Calculated properties

Compound & Space group & lab value & Functional & Result \\
\hline
OsSi4P4 & P1 & - & r2SCAN & theoretical density 4.66 g/cc; decomposition energy ΔE_d (compound minus competing phases) -75 meV per atom; cohesion energy 4.86 eV per atom \\
Ca2PdGe3 & P6/mmm & - & r2SCAN & theoretical density 5.12 g/cc; decomposition energy ΔE_d (compound minus competing phases) -39 meV per atom; cohesion energy 4.06 eV per atom; D(E_F) 0.21 per eV per atom \\
SrGa2Br5Cl & P2_12_12_1 & - & r2SCAN+rVV10 & theoretical density 4.16 g/cc; decomposition energy ΔE_d (compound minus competing phases) 5 meV per atom; cohesion energy 3.32 eV per atom \\
K3YBi2 & P6_3mc & - & r2SCAN+rVV10 & theoretical density 4.21 g/cc; decomposition energy ΔE_d (compound minus competing phases) 162 meV per atom; cohesion energy 2.59 eV per atom \\
Li6PbSi & P4/mmm & - & r2SCAN & theoretical density 3.49 g/cc; decomposition energy ΔE_d (compound minus competing phases) 40 meV per atom; cohesion energy 2.42 eV per atom; D(E_F) 0.32 per eV per atom \\
Nb4FeSi & P4/mcc & - & r2SCAN & theoretical density 7.79 g/cc; decomposition energy ΔE_d (compound minus competing phases) 79 meV per atom; cohesion energy 6.10 eV per atom; D(E_F) 0.91 per eV per atom \\
B2 MgAu & Pm-3m & - & r2SCAN & theoretical density 10.50 g/cc; decomposition energy ΔE_d (compound minus competing phases) -52 meV per atom; cohesion energy 3.18 eV per atom; D(E_F) 0.27 per eV per atom \\
K2Mo4O13 & P6 & - & r2SCAN & theoretical density 3.99 g/cc; decomposition energy ΔE_d (compound minus competing phases) 29 meV per atom; cohesion energy 5.38 eV per atom \\
Ca2CuH6 & I4/mmm & - & r2SCAN & theoretical density 2.94 g/cc; decomposition energy ΔE_d (compound minus competing phases) 18 meV per atom; cohesion energy 2.88 eV per atom; D(E_F) 0.10 per eV per atom \\
HoPd2In & Fm-3m & - & r2SCAN & theoretical density 10.77 g/cc; decomposition energy ΔE_d (compound minus competing phases) -21 meV per atom; D(E_F) 0.46 per eV per atom \\
LaRh3C & Pm-3m & - & r2SCAN & theoretical density 10.02 g/cc; decomposition energy ΔE_d (compound minus competing phases) 39 meV per atom; D(E_F) 0.18 per eV per atom \\
RbGaSb2 & P2_1/m & - & r2SCAN+rVV10 & theoretical density 4.78 g/cc; cohesion energy 2.70 eV per atom \\
CsWO3(IO3) & Pna2_1 & - & r2SCAN & theoretical density 5.81 g/cc; decomposition energy ΔE_d (compound minus competing phases) 4 meV per atom; cohesion energy 4.59 eV per atom \\
AgS2 & Cc & - & r2SCAN & theoretical density 4.39 g/cc; cohesion energy 2.93 eV per atom \\
PbHfSe3 & Cmcm & - & r2SCAN & theoretical density 7.89 g/cc; decomposition energy ΔE_d (compound minus competing phases) 49 meV per atom; cohesion energy 4.51 eV per atom \\
LiMnAs & P4/nmm & density 4.02 g/cm³ (LiMnP type, measured density) & r2SCAN & theoretical density 4.17 g/cc; cohesion energy 3.27 eV per atom \\
KCu3Se3 & Pm-3n & - & PBEsol & theoretical density 5.13 g/cc; D(E_F) 0.66 per eV per atom \\
YTe5 & P4/nmm & - & r2SCAN+rVV10 & theoretical density 6.31 g/cc; decomposition energy ΔE_d (compound minus competing phases) 59 meV per atom; cohesion energy 3.47 eV per atom; D(E_F) 0.41 per eV per atom \\
ZrGeTe & P4/nmm & density 7.66 g/cm³ (tetragonal, X-ray density) & r2SCAN+rVV10 & theoretical density 7.07 g/cc; decomposition energy ΔE_d (compound minus competing phases) -59 meV per atom; cohesion energy 5.10 eV per atom; D(E_F) 0.18 per eV per atom \\
B2 ZrRh & - & - & r2SCAN & theoretical density 9.12 g/cc; decomposition energy ΔE_d (compound minus competing phases) 74 meV per atom; cohesion energy 6.35 eV per atom; D(E_F) 0.91 per eV per atom \\
ScTi2Nb3In2 & P4/mmm & - & r2SCAN+rVV10 & theoretical density 7.08 g/cc; cohesion energy 5.20 eV per atom; D(E_F) 1.011 per eV per atom \\
ThCI & C2/m & - & r2SCAN+rVV10 & theoretical density 7.69 g/cc; cohesion energy 6.20 eV per atom; D(E_F) 0.27 per eV per atom \\
Rb4BaBi2 & R3m & - & r2SCAN & theoretical density 4.41 g/cc; decomposition energy ΔE_d (compound minus competing phases) 50 meV per atom; cohesion energy 1.98 eV per atom \\
NbSb & P6_3/mmc & - & r2SCAN+rVV10 & theoretical density 8.51 g/cc; decomposition energy ΔE_d (compound minus competing phases) 151 meV per atom; cohesion energy 5.00 eV per atom; D(E_F) 0.40 per eV per atom \\